- SrCaPt (space group F-43m), neutral Sr-on-Ca antisite, 48-atom cell: DFT (r2SCAN) mean radial displacement of the defect's first coordination shell (positive outward) 0.059 angstrom, maximum host-atom displacement 0.059 angstrom
- W₃Mo₃RuIr (space group No. 146): v2-sregTM mean density of states in a window of roughly ±0.4 eV centred on EF 1.010 states/eV per atom
- TlBr₂I (space group No. 194), substitutional S on the I site (S_I), 1 out of 8: hybrid DFT (HSE06) net spin magnetisation per cell 1 Bohr magnetons, largest single-site spin moment (m_max) 0.491 Bohr magnetons
- LiLa2FeO6 (space group R-3), K substituting for La, 1 in 8: r2SCAN+rVV10 (remark: not the ground state) net spin magnetisation per cell 14 Bohr magnetons, largest single-site spin moment (m_max) 2.377 Bohr magnetons
- TiWP₂(11-20) (space group No. 164), 11.2 Å thin film: TM calculated band-gap energy 0.00 eV
- Pd₃Ge₄ (space group No. 166), substitutional Cd on the Pd site (Cd_Pd) (next to 7 Ge and 1 Pd), 1 out of 12: hybrid DFT (HSE06) ΔE_sub 2.00 eV
- AsOF (space group No. 14), substitutional Mg on the As site (Mg_As), 1 out of 8: rVV10 net spin magnetisation per cell 1 Bohr magnetons, largest single-site spin moment (m_max) 0.200 Bohr magnetons
- Ga₂MnWO₈ (space group No. 65), substitutional Sn on the Ga site (Sn_Ga), 1 out of 8: DFT-PBEsol (remark: doubtful: the moment doesn't fit the electron count, so bands are partly filled on this k-mesh) net spin magnetisation per cell 12.48 Bohr magnetons, largest single-site spin moment (m_max) 2.576 Bohr magnetons